Simulation summary

HSE06-D3(BJ) on r2SCAN+rVV10 geometries gives an antiparallel bilayer of CdI2-type ZnBr2 on ZrSe2 sliding from AbC AcB to AbC BaC stacking (stacking sequence read from the bottom up, capital letters denote anions, lattice-matched by strain) (remark: not checked against measurements) a shift in the vacuum electrostatic potential step, Δ(V$_{above}$ − V$_{below}$) of -50.4 mV and a 2D switchable OOP polarization (half the absolute change in dipole moment per area) of 0.223 pC/m.
rev-vdW-DF2 predicts that a bilayer of H-WSTe (S-W-Te from the bottom) sliding from AbA BcB to AbA CaC stacking (bottom-up stacking notation, uppercase anions) (remark: not checked against measurements; rough, as the gap is nearly or fully closed) has a shift in the vacuum electrostatic potential step, Δ(V$_{above}$ − V$_{below}$) of 106.8 mV and a 2D switchable OOP polarization (half the absolute change in dipole moment per area) of 0.473 pC/m.